formula & space group & theory & result \\
\hline
Ba8Pd2PtAu & P2/m & DFT (r2SCAN) & n(Au 5d) per atom summed over filled states 9.8; Au 5d-band center vs. EF (occupied states) -4.90 eV \\
Ag3(AsF6)F6 & #2 & DFT (r2SCAN) & C24 5.2 GPa; C25 -3.5 GPa; C26 -7.3 GPa; C34 10.3 GPa; C35 11.6 GPa; C36 1.7 GPa \\
Sc4SnSe3 & #139 & DFT (r2SCAN) & colour parameter L* 68; CIELAB a* 0.00; yellowness (b*) 1; colour coordinate C* (CIELAB) 1 \\
CaPdGa & P-62m & DFT (r2SCAN) & reflectivity at 450 nm 47 %; reflectivity at 550 nm 64 %; reflectivity at 633 nm 66 %; reflectivity at 650 nm 66 % \\
PrRu4B4 & #142 & DFT (r2SCAN) & formation enthalpy -0.47 eV atom⁻¹ \\
Y2ScAg6 & #12 & DFT (r2SCAN) & real part of the dielectric constant at a wavelength of 633 nm -3.0; optical dielectric constant (imaginary part, 633 nm) 11 \\
TlCuPuBr5 & #15 & r2SCAN+U & volume magnetization μ0M 0.21 T \\
Pd2TaAl & #123 & DFT (r2SCAN) & palladium 4d density of states at the Fermi energy per eV per palladium atom 0.30; tantalum 5d density of states at the Fermi energy per eV per tantalum atom 1.01; aluminum 3p density of states at the Fermi energy per eV per aluminum atom 0.31 \\
Sc4Rh3Au & #123 & DFT (r2SCAN) & scandium 3d density of states at the Fermi energy per eV per scandium atom 0.35; rhodium 4d density of states at the Fermi energy per eV per rhodium atom 0.20; gold 5d density of states at the Fermi energy per eV per gold atom 0.095 \\
YbSbI6 & C2 & r2SCAN+rVV10 & mean Bader basin volume V_Bader of Yb 16.2 Å^3; mean Bader basin volume V_Bader of Sb 22.4 Å^3; mean Bader basin volume V_Bader of I 48.2 Å^3 \\
Sc11Ga4Al9 & #65 & DFT (r2SCAN) & average Bader charge of Sc 1.32 e; average Bader charge of Ga -1.85 e; average Bader charge of Al -0.78 e \\
Ba4CoNbO8 & #65 & r2SCAN+U & C44 40.2 GPa; C55 51.9 GPa; C66 39.8 GPa \\
K3V2Cl7 & #139 & hybrid DFT (HSE06) & maximum absolute site-projected moment within V spheres 2.48 μB \\
NiRu3P8 & #10 & DFT (r2SCAN) & (ρλ)_max (worst transport axis) 66.1 ×10⁻¹⁶ Ω m² \\
HfZr4O & #15 & DFT (r2SCAN) & hafnium 5d density of states at the Fermi energy per eV per hafnium atom 0.54; zirconium 4d density of states at the Fermi energy per eV per zirconium atom 0.52; oxygen 2p density of states at the Fermi energy per eV per oxygen atom 0.024 \\
Rb2K2IrO4 & #12 & DFT (r2SCAN) & average electron effective mass 15.00 m0 \\
Ni2BeSi2 & #164 & DFT (r2SCAN) & n(Ni 3d) per atom summed over filled states 8.9; Ni 3d-band center vs. EF (occupied states) -3.32 eV; n(Si 3p) per atom summed over filled states 2.8; Si 3p-band center vs. EF (occupied states) -5.29 eV \\
LuTiSi & P4/nmm & DFT (r2SCAN) & volume magnetization μ0M 0.10 T; spin polarization at EF -33 % \\
LaPdAuSn2 & #11 & DFT (r2SCAN) & formation enthalpy -0.79 eV atom⁻¹ \\
CsCaPuF6 & Imma & r2SCAN+U & E_above_hull 127 meV/atom; ρ 4.16 g/cm^3 \\
Na3Ag3CuCl8 & #12 & DFT (r2SCAN) & me* (18° from [001]) 41 m0 \\
HfZrNbPd & #99 & DFT (r2SCAN) & n(Hf 5d) per atom summed over filled states 2.9; Hf 5d-band center vs. EF (occupied states) -1.95 eV; n(Zr 4d) per atom summed over filled states 3.0; Zr 4d-band center vs. EF (occupied states) -1.80 eV; n(Nb 4d) per atom summed over filled states 4.4; Nb 4d-band center vs. EF (occupied states) -1.45 eV \\
ScAlB3 & #63 & DFT (r2SCAN) & n(Sc 3d) per atom summed over filled states 1.9; Sc 3d-band center vs. EF (occupied states) -3.06 eV; n(Al 3p) per atom summed over filled states 1.7; Al 3p-band center vs. EF (occupied states) -6.20 eV; n(B 2p) per atom summed over filled states 2.6; B 2p-band center vs. EF (occupied states) -4.47 eV \\
LiCdPO4 & #33 & DFT (r2SCAN) & formation enthalpy -2.25 eV atom⁻¹ \\
NiIrF6 & #148 & r2SCAN+U & net magnetic moment μ 0.38 μB/atom \\
Cs2UOI5 & I4mm & r2SCAN+U & E_above_hull 64 meV/atom; ρ 4.57 g/cm^3 \\
Cs2PaO4 & #139 & DFT (r2SCAN) & molecular-field ordering temperature 287 K; Curie–Weiss temperature 269 K; bandwidth of spin-wave excitations 863 meV \\
NiPd3As8 & #148 & DFT (r2SCAN) & real part of the dielectric constant at a wavelength of 633 nm 12; optical dielectric constant (imaginary part, 633 nm) 32 \\
BaAu5Sn2 & #71 & DFT (r2SCAN) & ρ 12 g/cm^3 \\
Fr2BiCuBr6 & #225 & r2SCAN+rVV10 & formation enthalpy -1.25 eV atom⁻¹ \\
CoSc2RhTe2 & Pm & DFT (r2SCAN) & formation enthalpy -0.98 eV atom⁻¹ \\
Sr3Au4Si4 & Immm & DFT (r2SCAN) & spectral width of the indefinite-permittivity range 0.35 eV; mean imaginary dielectric constant ε₂ due to interband transitions at wavelengths of 800 to 2500 nm 28 \\